| compound | symmetry | system | functional | remark | result |
|---|---|---|---|---|---|
| InGaZnO4 | #10 | interstitial F paired with a F atom occupying an O lattice site, Ga and Zn ordered in rows, charge +2, spin 1, on the O site with 2 Ga and 2 Zn at a mean 1.99 Å, about C1 symmetry, nucleus: O with 1 Ga at 1.82 Å and 2 Zn at 2.10 to 2.13 Å, 5.79 Å from the atom with the most spin | DD-PBE0 on HSE06 geometries | the defect's images may have set the spin's place | isotropic ¹⁷O hyperfine coupling a -23.6 MHz; axial ¹⁷O hyperfine coupling b (A∥ = a + 2b) -39.7 MHz; quadrupole coupling eQVzz/h of ¹⁷O -7.24 MHz; net spin on the atom (in its Voronoi cell) 0.491 electrons |
| In-Ga-Zn oxide (amorphous, 1:1:2 metal atomic ratio) | - | H atom (neighbours Zn at 1.80 Å (which has 3 O), Zn at 1.83 Å (4 O); nearest O at 2.32 and 2.42 Å) with the most spin in its sphere at interstitial H (charge 0; as H on metal; nearest metals Zn at 1.8 Å, Zn at 1.8 Å, Ga at 2.5 Å, Zn at 2.9 Å and Zn at 3.0 Å) | r2SCAN | a learned potential made the glass; the structure isn't a minimum in HSE06; this form is never the stable one in HSE06 | isotropic ¹H hyperfine coupling 775 MHz; principal ¹H hyperfine value (smallest in size) 773 MHz; principal ¹H hyperfine value (middle in size) 774 MHz; principal ¹H hyperfine value (largest in size) 778 MHz |
| gaseous RhCl⁺ | - | quartet, cation of: rhodium monochloride | ωB97X-D3(BJ) | - | Hirshfeld charge on the Rh atom 0.94 e; Hirshfeld charge on the Cl atom 0.06 e; Hirshfeld spin population on the Rh atom 2.41; Hirshfeld spin population on the Cl atom 0.59 |
| amorphous Si2N2O surface with 1.7 NH2/nm², 3.4 OH/nm² and 3.4 NH/nm² | - | etch step (*NH)2(*O)SiF + HF(g) + H2O(g) → (*NH)2SiF2 + *OH + H2O(g) (HF breaking the Si-O back bond, with H2O as the proton's relay), Si–F = 1.59 Å, Si–O = 1.64 Å and Si–N = 1.69/1.71 Å at the reacting Si before scission of its 1.64 Å bond, 1.18 nm² supercell | transition-state theory on HSE06-D3(BJ)//r²SCAN+rVV10 | r2SCAN+rVV10 missed its lab check on barriers; a lower path may exist; its edge-sharing tetrahedra may be unusually reactive; one patch of a glass that a learned potential made; one site of one small amorphous model; the surface is metastable, as it has a lower form | log10 of the rate constant of crossing the barrier in s⁻¹ (from the adsorbed state, 25 °C) -22.5; log10 of the rate constant of crossing the barrier in s⁻¹ (from the adsorbed state, 250 °C) -7.9; log10 of the rate constant of crossing the barrier in s⁻¹ (from the adsorbed state, 600 °C) -0.2 |
| Mg-for-Al substitution at the (112)[1-10] symmetric tilt grain boundary in the θ phase CuAl2 | - | A = 0.83 nm² per solute | PBEsol | not checked against measurements; the fracture surfaces are metastable | Rice-Wang change in the work of separation per solute atom (negative if embrittling) (solute at its most stable site on either fracture surface) -0.24 eV |
| initially unpassivated copper (110) surface with fluorine adsorbed to an areal density of 8.4 atoms/nm² | - | reaction F(g) → F(surface), cell area 0.72 nm² | rev-vdW-DF2//r²SCAN+rVV10 | r2SCAN+rVV10 missed its lab check | mean reaction energy (from zero up to this coverage) -4.09 eV |
| the aqueous cleavage of the Si-O bond of Si(OH)3-OH by HF | - | 2 further explicit waters, etchant at 1 mol/L, associative path | PBE0-D3(BJ)/SMD//B3LYP-D4 | this method missed its lab check; in ωB97M-V/SMD it lies below a neighboring minimum, so is no barrier from that side | Gibbs energy of the second transition state relative to the separated reactants (2 H transfers, 25 °C) 48.7 kJ/mol |
| Mg + In system (two neutral atoms in free space) | - | head-on impact, CM-frame energies, lowest electronic state obtained | scalar-relativistic r²SCAN | not checked against measurements | distance of closest approach (at 1000 eV) 0.520 Å; distance of closest approach (at 3000 eV) 0.3497 Å |
| monoclinic HfO2 | - | interstitial Co, charge +1, spin 1, about Ci symmetry, nucleus: Co with 4 O at 2.00 to 2.04 Å and 2 Hf at 2.48 Å, part of the defect and with the most spin | HSE06 | transition-metal guests' couplings missed their lab check; the orbital term is left out, and may be large | principal ⁵⁹Co hyperfine value (smallest in size) -23.9 MHz; principal ⁵⁹Co hyperfine value (middle in size) -116 MHz; principal ⁵⁹Co hyperfine value (largest in size) -201 MHz; core-polarization part of the isotropic ⁵⁹Co hyperfine coupling -235 MHz |
| In-Ga-Zn oxide (amorphous, 3:2:1 metal atomic ratio) | - | In atom (neighbours O at 2.05, 2.05, 2.10, 2.10 and 2.50 Å; nearest metal Ga at 3.00 Å; 3.97 Å from the defect) at an O vacancy (charge +1; the missing O was bonded to 3 In and 1 Ga; nearest metals Ga at 1.5 Å, In at 1.9 Å, In at 2.3 Å, In at 2.9 Å and Ga at 3.7 Å) | r2SCAN | not checked against measurements; a learned potential made the glass; this method's Ga and In couplings were 30 to 70% too small in two measured radicals; the isotropic part lacks core polarization; this form is never the stable one in HSE06 | isotropic ¹¹⁵In hyperfine coupling 95.0 MHz; principal ¹¹⁵In hyperfine value (smallest in size) 90.0 MHz; principal ¹¹⁵In hyperfine value (middle in size) 92.0 MHz; principal ¹¹⁵In hyperfine value (largest in size) 102 MHz |
| isolated Rh adatom on clean Ta-terminated θ-TaN(0001) | - | - | transition-state theory on rev-vdW-DF2 | the same calculation in r2SCAN+rVV10 missed its lab check on barriers | rate per path of hopping in the easiest direction (25 °C) 38000 s⁻¹; rate per path of hopping in the easiest direction (100 °C) 1.4e+06 s⁻¹; rate per path of hopping in the easiest direction (250 °C) 9.1e+07 s⁻¹; rate per path of hopping in the easiest direction (400 °C) 9e+08 s⁻¹ |
| a-SiO2 with an OH site density of 4.1 sites/nm² | - | reaction OH* + nPrCOOH → C4H7O2* + H2O (nPrCOOH = butanoic acid), A = 1.45 nm², P = 10 Pa | transition-state theory on rev-vdW-DF2//r²SCAN+rVV10 | not checked against measurements; one patch of a glass that a learned potential made; the slab has a lower form | Arrhenius activation energy of desorption of the gaseous product (250 °C) 0.52 eV; log10 of the rate constant of desorption of the gaseous product in s⁻¹ (250 °C) 10.6 |